amorphous mixed oxide of indium, gallium and zinc in the atomic proportions 2:1:1, Zn atom (neighbours O at 1.87, 1.88 and 1.99 Å; nearest metal Ga at 2.98 Å; 1.96 Å from the defect) at an O vacancy (charge +1; the missing O was bonded to 1 Ga and 2 Zn; nearest metals Ga at 1.8 Å, Zn at 2.0 Å, Zn at 2.8 Å, Zn at 3.0 Å and Zn at 3.3 Å) / HSE06 on r2SCAN geometries (remark: a learned potential made the glass; this form is never the stable one in HSE06) / local s spin magnetization inside the PAW sphere 0.007 electrons / p-electron spin moment of the atom within its PAW sphere 0.025 electrons / d spin density integrated over the atom's PAW sphere 0.018 electrons
a-InGaZnO$_{4}$ at a low density of 4.75 g/cm³, O atom (neighbours Ga at 1.86 Å (which has 4 O), In at 2.15 Å (5 O), In at 2.30 Å (5 O), In at 2.30 Å (4 O); 3.57 Å from the defect) at an O vacancy holding one H (charge 0; as H on metal; the missing O was bonded to 1 In, 1 Ga and 1 Zn; nearest metals Zn at 1.7 Å, Ga at 1.9 Å, In at 2.8 Å, Ga at 3.2 Å and Zn at 3.7 Å) / HSE06 on r2SCAN geometries (remark: a learned potential made the glass; it may ionize in a larger cell; this form is never the stable one in HSE06) / local s spin magnetization inside the PAW sphere 0.009 electrons / p-electron spin moment of the atom within its PAW sphere 0.036 electrons
amorphous In-Ga oxide (In:Ga = 1:1), Ga atom (neighbours O at 1.86, 1.88 and 1.90 Å; nearest metal Ga at 3.11 Å; 1.95 Å from the defect) with the most spin in its sphere at an O vacancy (charge +1; the missing O was bonded to 3 Ga; nearest metals Ga at 1.8 Å, Ga at 2.0 Å, Ga at 2.5 Å, In at 3.4 Å and Ga at 3.9 Å) / r2SCAN meta-GGA (remark: a learned potential made the glass; it may ionize in a larger cell; this form is never the stable one in HSE06) / local s spin magnetization inside the PAW sphere 0.151 electrons / p-electron spin moment of the atom within its PAW sphere 0.105 electrons / d spin density integrated over the atom's PAW sphere 0.000 electrons
amorphous mixed oxide of indium, gallium and zinc in the atomic proportions 1:1:2, Zn atom (neighbours O at 1.88, 1.90 and 1.99 Å; nearest metal Zn at 2.75 Å; 2.03 Å from the defect) at an O vacancy (charge +1; the missing O was bonded to 2 In and 2 Zn; nearest metals In at 2.0 Å, Zn at 2.0 Å, In at 2.5 Å, Zn at 2.6 Å and Zn at 3.5 Å) / r2SCAN meta-GGA (remark: a learned potential made the glass; this form is never the stable one in HSE06) / local s spin magnetization inside the PAW sphere -0.003 electrons / p-electron spin moment of the atom within its PAW sphere 0.011 electrons / d spin density integrated over the atom's PAW sphere 0.022 electrons
amorphous oxide of Ga and Zn in the atomic ratio 1:1, O atom (neighbours Ga at 1.90 Å (which has 3 O), Zn at 1.96 Å (4 O), Zn at 1.97 Å (4 O), Zn at 2.13 Å (3 O); 2.84 Å from the defect) at an O vacancy holding one H (charge 0; as H on metal; the missing O was bonded to 2 Ga and 2 Zn; nearest metals Ga at 1.6 Å, Ga at 1.7 Å, Zn at 2.1 Å, Zn at 2.4 Å and Zn at 2.9 Å) / LAK on r2SCAN geometries (remark: a learned potential made the glass; this form is never the stable one in HSE06) / local s spin magnetization inside the PAW sphere 0.011 electrons / p-electron spin moment of the atom within its PAW sphere 0.073 electrons
amorphous oxide of Ga and Zn in the atomic ratio 5:1, Ga atom (neighbours O at 1.85, 1.91 and 1.92 Å; nearest metal Zn at 2.86 Å; 1.73 Å from the defect) with the most spin in its sphere at an O vacancy holding two H (charge +1; as H2; the missing O was bonded to 3 Ga; nearest metals Ga at 1.7 Å, Ga at 2.6 Å, Ga at 2.8 Å, Ga at 2.9 Å and Ga at 3.4 Å) / HSE06 on r2SCAN geometries (remark: a learned potential made the glass; this form is never the stable one in HSE06) / local s spin magnetization inside the PAW sphere 0.212 electrons / p-electron spin moment of the atom within its PAW sphere 0.138 electrons / d spin density integrated over the atom's PAW sphere 0.001 electrons
amorphous mixed oxide of indium, gallium and zinc in the atomic proportions 1:2:1, In atom (neighbours O at 2.15, 2.16, 2.19, 2.22, 2.27 and 2.29 Å; nearest metal Ga at 2.99 Å; 7.05 Å from the defect) at an O vacancy holding one H (charge 0; as H on metal; the missing O was bonded to 1 In and 2 Ga; nearest metals Ga at 1.9 Å, Ga at 1.9 Å, Zn at 3.0 Å, Ga at 3.1 Å and Ga at 3.2 Å) / r2SCAN meta-GGA (remark: a learned potential made the glass; this form is never the stable one in HSE06) / local s spin magnetization inside the PAW sphere 0.006 electrons / p-electron spin moment of the atom within its PAW sphere 0.003 electrons / d spin density integrated over the atom's PAW sphere 0.001 electrons
amorphous oxide of Ga and Zn in the atomic ratio 2:1, Zn atom (neighbours O at 1.91, 1.95, 2.05 and 2.09 Å; nearest metal Ga at 2.85 Å; 5.24 Å from the defect) at an O vacancy holding one H (charge 0; as H on metal; the missing O was bonded to 2 Ga and 1 Zn; nearest metals Ga at 1.7 Å, Ga at 2.1 Å, Zn at 2.2 Å, Ga at 3.1 Å and Ga at 3.3 Å) / LAK on r2SCAN geometries (remark: a learned potential made the glass; it may ionize in a larger cell; this form is never the stable one in HSE06) / local s spin magnetization inside the PAW sphere 0.003 electrons / p-electron spin moment of the atom within its PAW sphere 0.003 electrons / d spin density integrated over the atom's PAW sphere 0.002 electrons
amorphous oxide of In and Zn in the atomic ratio 5:1, In atom (neighbours O at 2.13, 2.14, 2.17, 2.22, 2.26 and 2.27 Å; nearest metal In at 3.14 Å; 3.04 Å from the defect) at interstitial H (charge 0; as H on metal; nearest metals Zn at 1.9 Å, Zn at 2.8 Å, Zn at 3.0 Å, In at 3.0 Å and In at 3.1 Å) / HSE06 on r2SCAN geometries (remark: a learned potential made the glass; this form is never the stable one in HSE06) / local s spin magnetization inside the PAW sphere -0.002 electrons / p-electron spin moment of the atom within its PAW sphere -0.001 electrons / d spin density integrated over the atom's PAW sphere 0.000 electrons
amorphous mixed oxide of indium, gallium and zinc in the atomic proportions 2:1:2, O atom (neighbours Ga at 1.95 Å (which has 5 O), Zn at 1.99 Å (3 O), Zn at 2.10 Å (6 O), Zn at 2.25 Å (5 O); 3.06 Å from the defect) at an O vacancy holding one H (charge 0; as H on metal; the missing O was bonded to 2 In and 2 Zn; nearest metals Zn at 1.9 Å, In at 2.1 Å, In at 2.3 Å, Zn at 2.4 Å and Ga at 2.7 Å) / r2SCAN meta-GGA (remark: a learned potential made the glass; it may ionize in a larger cell; this form is never the stable one in HSE06) / local s spin magnetization inside the PAW sphere 0.009 electrons / p-electron spin moment of the atom within its PAW sphere 0.085 electrons
amorphous In-Ga oxide (In:Ga = 1:5), O atom (neighbours Ga at 1.82 Å (which has 4 O), Ga at 1.87 Å (3 O), Ga at 2.03 Å (5 O); 3.07 Å from the defect) at an O vacancy (charge +1; the missing O was bonded to 3 Ga; nearest metals Ga at 1.7 Å, Ga at 1.9 Å, Ga at 2.3 Å, In at 3.5 Å and Ga at 3.7 Å) / LAK on r2SCAN geometries (remark: a learned potential made the glass; this form is never the stable one in HSE06) / local s spin magnetization inside the PAW sphere 0.003 electrons / p-electron spin moment of the atom within its PAW sphere 0.067 electrons
amorphous In-Ga-Zn oxide (In:Ga:Zn = 1:3:2), O atom (neighbours Zn at 1.90 Å (which has 4 O), Zn at 1.90 Å (5 O), Zn at 1.98 Å (4 O), Ga at 2.26 Å (5 O); 3.98 Å from the defect) with the most spin in its sphere at interstitial H (charge 0; as H on metal; nearest metals Zn at 1.6 Å, In at 2.2 Å, Ga at 2.5 Å, Ga at 3.1 Å and Ga at 3.2 Å) / HSE06 on r2SCAN geometries (remark: a learned potential made the glass; the structure isn't a minimum in HSE06; this form is never the stable one in HSE06) / local s spin magnetization inside the PAW sphere 0.004 electrons / p-electron spin moment of the atom within its PAW sphere 0.207 electrons
amorphous oxide of Ga and Zn in the atomic ratio 1:5, Zn atom (neighbours O at 1.92, 1.96, 1.97 and 2.06 Å; nearest metal Zn at 2.77 Å; 4.67 Å from the defect) at an O vacancy (charge +1; the missing O was bonded to 4 Zn; nearest metals Zn at 1.8 Å, Zn at 2.0 Å, Zn at 2.2 Å, Zn at 2.7 Å and Zn at 3.6 Å) / LAK on r2SCAN geometries (remark: a learned potential made the glass; this form is never the stable one in HSE06) / local s spin magnetization inside the PAW sphere 0.002 electrons / p-electron spin moment of the atom within its PAW sphere 0.002 electrons / d spin density integrated over the atom's PAW sphere 0.001 electrons
amorphous oxide of In and Zn in the atomic ratio 1:3, O atom (neighbours In at 2.15 Å (which has 5 O), In at 2.21 Å (5 O), In at 2.23 Å (6 O), In at 2.24 Å (6 O); 3.13 Å from the defect) at an O vacancy (charge +1; the missing O was bonded to 2 In and 2 Zn; nearest metals Zn at 1.8 Å, In at 2.1 Å, Zn at 2.2 Å, In at 2.9 Å and Zn at 3.0 Å) / r2SCAN meta-GGA (remark: a learned potential made the glass; it may ionize in a larger cell; this form is never the stable one in HSE06) / local s spin magnetization inside the PAW sphere 0.006 electrons / p-electron spin moment of the atom within its PAW sphere 0.052 electrons
amorphous Ga2O3, Ga atom (neighbours O at 1.87, 1.92, 1.92 and 1.92 Å; nearest metal Ga at 2.77 Å; 1.81 Å from the defect) at an O vacancy (charge +1; the missing O was bonded to 3 Ga; nearest metals Ga at 1.5 Å, Ga at 1.8 Å, Ga at 2.3 Å, Ga at 3.2 Å and Ga at 3.3 Å) / HSE06 on r2SCAN geometries (remark: a learned potential made the glass; this form is never the stable one in HSE06) / local s spin magnetization inside the PAW sphere 0.041 electrons / p-electron spin moment of the atom within its PAW sphere 0.071 electrons / d spin density integrated over the atom's PAW sphere 0.018 electrons
amorphous oxide of Ga and Zn in the atomic ratio 1:2, Zn atom (neighbours O at 1.91, 1.98, 2.00 and 2.04 Å; nearest metal Zn at 2.73 Å; 3.41 Å from the defect) at interstitial H (charge 0; as H on metal; nearest metals Zn at 1.7 Å, Ga at 1.9 Å, Ga at 2.7 Å, Zn at 2.9 Å and Ga at 2.9 Å) / r2SCAN meta-GGA (remark: a learned potential made the glass; the structure isn't a minimum in HSE06; this form is never the stable one in HSE06) / local s spin magnetization inside the PAW sphere -0.001 electrons / p-electron spin moment of the atom within its PAW sphere -0.001 electrons / d spin density integrated over the atom's PAW sphere 0.004 electrons
amorphous mixed oxide of indium, gallium and zinc in the atomic proportions 1:4:1, In atom (neighbours O at 2.13, 2.17, 2.20, 2.23, 2.29 and 2.44 Å; nearest metal Ga at 3.29 Å; 5.29 Å from the defect) at an O vacancy (charge +1; the missing O was bonded to 3 Ga; nearest metals Ga at 1.7 Å, Ga at 2.1 Å, Ga at 2.4 Å, Ga at 3.4 Å and In at 3.6 Å) / LAK on r2SCAN geometries (remark: a learned potential made the glass; this form is never the stable one in HSE06) / local s spin magnetization inside the PAW sphere 0.002 electrons / p-electron spin moment of the atom within its PAW sphere 0.002 electrons / d spin density integrated over the atom's PAW sphere 0.001 electrons
amorphous oxide of In and Zn in the atomic ratio 1:2, In atom (neighbours O at 2.10, 2.16, 2.19, 2.20 and 2.23 Å; nearest metal Zn at 2.95 Å; 2.63 Å from the defect) at an O vacancy holding one H (charge 0; as H on metal; the missing O was bonded to 1 In and 3 Zn; nearest metals In at 1.9 Å, Zn at 1.9 Å, In at 2.4 Å, In at 2.6 Å and Zn at 3.2 Å) / r2SCAN meta-GGA (remark: a learned potential made the glass; it may ionize in a larger cell; this form is never the stable one in HSE06) / local s spin magnetization inside the PAW sphere 0.002 electrons / p-electron spin moment of the atom within its PAW sphere 0.001 electrons / d spin density integrated over the atom's PAW sphere 0.001 electrons
amorphous mixed oxide of indium, gallium and zinc in the atomic proportions 1:3:6, O atom (neighbours Zn at 1.86 Å (which has 3 O), Zn at 1.88 Å (3 O), Zn at 1.97 Å (4 O); 2.98 Å from the defect) at an O vacancy (charge +1; the missing O was bonded to 4 Zn; nearest metals Zn at 1.9 Å, Zn at 2.0 Å, Zn at 2.3 Å, Zn at 2.5 Å and Zn at 2.6 Å) / HSE06 on r2SCAN geometries (remark: a learned potential made the glass; it may ionize in a larger cell; this form is never the stable one in HSE06) / local s spin magnetization inside the PAW sphere 0.007 electrons / p-electron spin moment of the atom within its PAW sphere 0.030 electrons
amorphous oxide of In and Zn in the atomic ratio 1:5, Zn atom (neighbours O at 1.92, 1.92 and 2.04 Å; nearest metal Zn at 2.69 Å; 1.98 Å from the defect) at an O vacancy (charge +1; the missing O was bonded to 1 In and 3 Zn; nearest metals Zn at 2.0 Å, In at 2.0 Å, Zn at 2.3 Å, Zn at 2.4 Å and Zn at 3.6 Å) / LAK on r2SCAN geometries (remark: a learned potential made the glass; this form is never the stable one in HSE06) / local s spin magnetization inside the PAW sphere 0.019 electrons / p-electron spin moment of the atom within its PAW sphere 0.035 electrons / d spin density integrated over the atom's PAW sphere 0.012 electrons